First-principles data

At the r2SCAN+rVV10 level, La8Mg2P3S6 in P-3m1, #164 shows a volume of 26.1 A^3/atom. At the DFT (r2SCAN) level, CoCuPd2 in P-6m2, #187 shows a ΔHf of 0.03 eV per atom. At the r2SCAN with the gap of HSE06, with independent particles level, Ge2Ir2TaV in I-42d, #122 shows a film extinction coefficient at 365 nm of 2.55 and a film refractive index at 365 nm of 3.50. According to DFT (r2SCAN), Mg19Zn8N18 in P31m has a theoretical density of 3.75 g cm⁻³, a decomposition energy (negative if stable) of 30 meV per atom and a cohesive energy per atom of 3.57 eV per atom. At the DFT (r2SCAN) level, CoNiBe2 in P4/mmm shows a net magnetic moment μ of 0.00 μ_B/atom. At the DFT (r2SCAN) level, a C2Ca2Re(112) slab in Pnma, #62 shows a workfunction of 2.97 eV. At the DFT (r2SCAN) level, BiSbZn in P41212, #92 shows a ΔHf of 0.01 eV per atom. According to r2SCAN+rVV10, AlI2InTe2 in Pc, #7 has a bulk elastic modulus of 20 GPa.